Calculated properties

Calculations on the gas-phase ion-pair formation e⁻ + SiCl2(OMe2) → SiCl(OMe2)⁺ + Cl⁻ + e⁻ with ωB97M-V//ωB97X-D3(BJ) (remark: not checked against measurements) yield a thermodynamic threshold energy at 0 K of 6.65 eV.
Calculations on the gas-phase dissociative ionization e⁻ + GeH(NMe2)2 → Ge(NMe2)2⁺ + H + 2 e⁻ with B2GP-PLYP-D3(BJ)//ωB97X-D3(BJ) (remark: not checked against measurements) yield a thermodynamic threshold energy at 0 K of 8.56 eV.
Calculations on the gas-phase ion-pair formation e⁻ + SiMe3(acac) → SiMe3⁺ + acac⁻ + e⁻ (acac: acetylacetonato) with B2GP-PLYP-D3(BJ)//ωB97X-D3(BJ) (remark: not checked against measurements) yield a thermodynamic threshold energy at 0 K of 7.63 eV.
With PBE0-D3(BJ)//ωB97X-D3(BJ), we obtain for the gas-phase electron-impact dissociative ionization PbBr2 + e⁻ → Br⁺ + PbBr + 2e⁻ (remark: not checked against measurements) a thermodynamic threshold energy at 0 K of 14.68 eV.